Computed values

Q: What does HSE06-D3(BJ)//r2SCAN+rVV10 give for the reaction O-H* + SiMe3(NEt2) → O-SiMe3* + HNEt2 (SiMe3(NEt2) = (diethylamino)trimethylsilane) on a-SiO2 with a surface OH coverage of 4.1 per nm² (1.45 nm² periodic slab model) (remark: r2SCAN+rVV10 missed its lab check on barriers; one patch of a glass that a learned potential made; the adsorbed and transition states count from slightly different forms of the surface; the reference surface relaxed to a lower form; the slab has a lower form)?
A: The activation barrier from the adsorbed state is 0.43 eV.

Q: What does optB88-vdW//ωB97M-V give for the gas-phase reaction SiH3Cl → SiH2 + HCl (remark: the same calculation in ωB97M-V missed its lab check on main-group barriers; the saddle lies below the separated products)?
A: The ΔH‡(298 K), single step is 272.6 kJ mol⁻¹.

Task: estimate the scalar-relativistic MP2 result for a single gas-phase pair of neutral Ar and In atoms (lowest state identified, atoms colliding head-on, vs. initial relative kinetic energy) (remark: not checked against measurements).
Answer: r_min at 1 eV 2.398 Å, r_min at 3 eV 2.074 Å, r_min at 10 eV 1.724 Å, r_min at 30 eV 1.419 Å, r_min at 100 eV 1.090 Å and r_min at 300 eV 0.825 Å

Q: What does ωB97M-V/SMD//B3LYP-D4 give for the second transition state in the aqueous cleavage of the Si-N bond of Si(NH2)3-NHSiF3 (a cluster model of silicon nitride) by HF (3 further explicit waters, etchant at 1 mol/L, associative path; at this point: 2 H transfers)?
A: The Si(central)–N(leaving) Wiberg index is 0.72, the central Si atomic charge (IAO) is 1.80 e and the IAO-derived partial atomic charge on the N being displaced is -1.22 e.

Task: estimate the r2SCAN on r2SCAN+rVV10 geometries result for one NO molecule in Si4O5N2 (amorphous) (remark: not checked against measurements; a learned potential made the glass; the search can miss sites where the gas takes an electron or reacts).
Answer: 5-cell median of the bottleneck energy on the easiest permeation path through the glass, relative to the permeant in vacuum 1.54 eV

Q: What does GGA-PBEsol give for the step running along the [011] direction on the (100) facet of TiN (Fm-3m, No. 225) (single-height unreconstructed steps separated by 4.5 Å terraces on (3 -1 1), edge termination ranked second in stability by PBEsol at the centre of the chemical potential window, lowest coordination number 3 on Ti, 0.5 N atoms missing per period with respect to bulk and terraces)?
A: The E_step(unrelaxed) − E_step(relaxed) per step period is 180 meV, the number of missing neighbors within 2.53 Å per step period, in excess of those of the terraces is 2, the period along the step edge is 2.98 Å and the step height is 2.11 Å.

Q: What does HSE06 on r2SCAN geometries give for an O atom (bonded to 1 In and 2 Ga; 2.70 Å from the defect) at an O vacancy (charge +2; the missing O was bonded to 2 In and 1 Ga; nearest metals In at 2.2 Å, Ga at 2.3 Å, In at 2.6 Å, In at 3.0 Å and Ga at 3.4 Å) in amorphous In-Ga-Zn-O (In:Ga:Zn = 3:2:1) (remark: such values missed their lab check; a learned potential made the glass)?
A: The ¹⁷O NMR quadrupolar coupling parameter C_Q is 5.69 MHz.

Task: estimate the LAK on r2SCAN geometries result for an O atom (bonded to 4 Zn at 1.91 to 2.08 Å) in amorphous ternary oxide containing indium and zinc in a mole ratio of 1 to 3 (defect-free, melt-quenched sample 3) (remark: such values missed their lab check; a learned potential made the glass).
Answer: ¹⁷O NMR quadrupolar coupling parameter C_Q -1.77 MHz

Q: What does DD-r2SCAN give for the v_O defect in rutile SnO2 (lowest formation energy configuration for each q) (remark: not checked against measurements)?
A: The lowest principal elastic dipole moment at charge +2 and EF = Ev (positive sign: defect expands the lattice) is -8.8 eV, the middle eigenvalue of the elastic dipole tensor, charge state +2, EF at the valence band maximum (positive for lattice expansion) is 6.7 eV and the highest principal component of the elastic dipole tensor, P_max (charge state +2, Fermi level at the valence band maximum, positive for expansion of the host) is 9.8 eV.

Task: estimate the LAK on r2SCAN geometries result for a Ga atom (bonded to 4 O at 1.81 to 1.88 Å) (the lower in coupling of 2 such) in amorphous ternary oxide containing indium and gallium in a mole ratio of 1 to 2 (defect-free, melt-quenched sample 1) (remark: such values missed their lab check; a learned potential made the glass).
Answer: ⁷¹Ga QCC (C_Q) -12.6 MHz

Q: What does GGA-PBEsol give for adsorbed F* on the (111) facet of Cu (Fm-3m, No. 225) (hcp-hollow adsorption of F midway between close-packed steps (type B, triangular microfacet), 3-fold coordinated by terrace Cu, F–F spacing 7.6 Å in the step direction, unreconstructed vicinal (332) with 11.7 Å terraces) (remark: converged only to about 0.04 eV)?
A: The work-function shift Δφ with respect to the clean surface is 0.19 eV.

Task: estimate the r2SCAN+rVV10 result for one CO molecule in amorphous silicon oxycarbide with 9% C and no H (modelled as Si42C10O64) (at one cell's bottleneck, in a ring of 9 Si and 9 O atoms, centred 2.43 Å from the nearest atom of the undisturbed glass, closest contact C to O 2.55 Å, at the transition state) (remark: the glass is a bond-switching model; for the intact gas, which may also react with the glass).
Answer: atoms-in-molecules (AIM) net molecular charge -0.01 e, length of the intramolecular bond (r_intra) 1.139 Å, maximum atomic displacement of the glass 0.19 Å and energy cost of deforming the glass 0.11 eV

Q: What does r²SCAN give for a Zn atom (bonded to 4 O; 3.36 Å from the defect) at an O vacancy holding one H (charge -1; as H on metal; the missing O was bonded to 2 In and 1 Ga; nearest metals Zn at 1.7 Å, In at 2.0 Å, In at 2.5 Å, Zn at 3.0 Å and Ga at 3.5 Å) in amorphous InGaZnO4 (cooled at 270 K/ps) (remark: such values missed their lab check; a learned potential made the glass; it may ionize in a larger cell; metals trap two of the electrons, and in HSE06 such forms are almost never as stable as charge +1)?
A: The C_Q(⁶⁷Zn) is 24.3 MHz and the EFG tensor asymmetry is 0.55.

Task: estimate the r2SCAN+rVV10 result for Sb single atom + 2 V_Se2 (adjacent columns) in free-standing 1H-WSe2 monolayer (at the saddle point for penetration through the sheet).
Answer: distance from the sheet's mid-plane 0.64 Å, q_Bader(Sb) -0.24 e, Hirshfeld spin moment of Sb 0.05 μB, net spin magnetization 1 μB, shortest Sb–W interatomic distance 2.54 Å and energy penalty for distorting the sheet 3.43 eV

Q: What does r2SCAN+rVV10 give for a surface Ir atom (bonded to 9 Ir, and to N of the adsorbate; 0.2 Å above the adsorbate-free surface's top heavy atom) beside reacted N2O (split into N2 (on Ir) and O (on Ir)) on bare Ir(111) (coverage 0.98 per nm²) (remark: other products may be lower)?
A: The shortest Ir–Ir bond length is 2.71 Å, the largest bond length d(Ir–Ir) is 2.82 Å and the Ir–N(ads) bond length is 1.93 Å.

Task: estimate the ωB97M-V//ωB97X-D3(BJ) result for loss of Cl⁺ from gas-phase TiClBr2⁺ leaving neutral TiBr2 (remark: not checked against measurements; unsure, as CCSD(T) disagrees).
Answer: dissociation energy at 0 K 8.28 eV

Q: What does r²SCAN give for the Σ7 (321)[-111] symmetric tilt grain boundary in rock-salt HfN?
A: The shortest Hf-Hf distance is 2.85 Å, the closest Hf-N distance is 2.09 Å and the shortest N-N distance is 2.89 Å.

Task: estimate the HSE06//r2SCAN+rVV10 result for hydroxylated monoclinic HfO2(001), with 7.6 bridging OH per nm², after replacing 3.8 OH per nm² by F (1.05 nm² cell).
Answer: ΔE_vac vs. the unmodified surface (referenced to the potential deep in the slab) 0.79 eV

Q: What does ωB97M-V//ωB97X-D3(BJ) give for the gas-phase dissociative electron attachment e⁻ + HfMeCl3 → HfCl3⁻ + CH3 (remark: not checked against measurements)?
A: The thermochemical threshold Eth(0 K) is 2.07 eV.

Q: What does r²SCAN give for P at the Cu(111)/TaN(0001) coincidence interface with Ta-terminated WC-type TaN (one solute per 0.66 nm² of interface, lattice-matched at 4:3 surface cells with a 30° twist, mismatch strain of -0.6% and -0.6% taken up by TaN) (remark: not checked against measurements; an idealized interface, with no sites tried inside the TaN)?
A: The energy change on moving the solute from a substitutional site in bulk Cu to the most stable segregation site is -0.81 eV.

Q: What does r2SCAN + defect scattering theory give for CuAl (C2/m) (cell with β = 125°) (remark: not checked against measurements; this defect holds the excess only above a site fraction of about 6e-04 at 400 °C)?
A: The ρ0 per at.% excess Al (dilute limit, Al_Cu antisite, Wyckoff position 2a) is 3.00 μΩ-cm.

Task: estimate the rev-vdW-DF2 result for the reaction Ru(MeCp)2(g) + 12 H2(g) → Ru(s) + 5/2 C2H4(g) + 7 CH4(g) (remark: this method missed its lab check, putting depositions too far uphill).
Answer: ΔEel for the reaction -6.99 eV, reaction free energy at 200 °C with each gas at 1 bar -4.08 eV, reaction free energy at 300 °C with each gas at 1 bar -3.84 eV and reaction free energy at 400 °C with each gas at 1 bar -3.55 eV

Q: What does ωB97M-V//ωB97X-D3(BJ) give for the gas-phase dissociation SnBrI⁻ → SnBr + I⁻ (remark: not checked against measurements)?
A: The dissociation energy at 0 K is 1.48 eV.

Q: What does ωB97M-V//ωB97X-D3(BJ) give for dissociative ionization of gas-phase BF3(OH2) by electron impact to give BF2(OH2)⁺ + F + 2e⁻ (remark: not checked against measurements)?
A: The thermochemical threshold Eth(0 K) is 13.05 eV.